formula	space group	system	functional	remark	result
one Li atom on suspended single-layer 1H-MoSe₂ with one O substituting for Se on the upper side	-	-	RPBE on r²SCAN+rVV10 geometries	the same calculation in r2SCAN+rVV10 missed its lab check	binding energy (at its deepest site, against the free atom, positive if bound) 1.60 eV; energy relative to the free atom (at the transition state for passing through) 2.10 eV; energy relative to an adatom on the pristine sheet (at its deepest site) -0.52 eV; energy relative to an adatom on the pristine sheet (at the transition state for passing through) 3.18 eV
lone Pt atom on a free-standing 1H-MoS₂ sheet, one layer thick, with Re substituting for one Mo	-	-	RPBE on r²SCAN+rVV10 geometries	the same calculation in r2SCAN+rVV10 missed its lab check; a lower state that displaces an atom of the sheet isn't counted	binding energy (at its deepest site, against the free atom, positive if bound) 2.19 eV; energy relative to an adatom on the pristine sheet (at its deepest site) -0.05 eV
single gallium adatom on suspended monolayer WSe₂ (1H polytype) without defects	-	-	RPBE on r²SCAN+rVV10 geometries	the same calculation in r2SCAN+rVV10 missed its lab check	binding energy (at its deepest site, against the free atom, positive if bound) 0.19 eV; energy relative to the free atom (at the transition state for passing through) 3.68 eV
single Na atom on freestanding monolayer h-BN with a divacancy	-	-	RPBE on r²SCAN+rVV10 geometries	the same calculation in r2SCAN+rVV10 missed its lab check	binding energy (at its deepest site, against the free atom, positive if bound) 3.28 eV; energy relative to the free atom (at the transition state for passing through) -1.12 eV; energy relative to an adatom on the pristine sheet (at its deepest site) -3.30 eV; energy relative to an adatom on the pristine sheet (at the transition state for passing through) -1.14 eV
one Ir atom on free-standing graphene with a divacancy whose 4 rim atoms are replaced by N	-	-	rev-vdW-DF2 on r²SCAN+rVV10 geometries	the same calculation in r2SCAN+rVV10 missed its lab check	binding energy (at its deepest site, against the free atom, positive if bound) 8.70 eV; energy relative to an adatom on the pristine sheet (at its deepest site) -7.19 eV
one Mg atom on free-standing monolayer h-BN with a single B vacancy	-	-	RPBE on r²SCAN+rVV10 geometries	the same calculation in r2SCAN+rVV10 missed its lab check	binding energy (at its deepest site, against the free atom, positive if bound) 5.56 eV; energy relative to the free atom (at the transition state for passing through) -4.28 eV; energy relative to an adatom on the pristine sheet (at its deepest site) -5.61 eV; energy relative to an adatom on the pristine sheet (at the transition state for passing through) -4.34 eV
Al	Fm-3m	Cu-O pair (Cu on Al's site and interstitial O), 108-site supercell, 3.33 Å apart, sharing 2 host neighbours, O beside 4 Al	PBEsol on rescaled r²SCAN geometries	not checked against measurements; takes r2SCAN's k-mesh correction, which is too large for this functional; may not be converged with the k-mesh	binding energy (positive if they attract) 0.039 eV
Sb adatom on free-standing graphene with a hexavacancy (one six-membered ring missing) whose 6 rim atoms are replaced by N	-	-	RPBE on r²SCAN+rVV10 geometries	the same calculation in r2SCAN+rVV10 missed its lab check	binding energy (at its deepest site, against the free atom, positive if bound) 3.14 eV; energy relative to an adatom on the pristine sheet (at its deepest site) -3.22 eV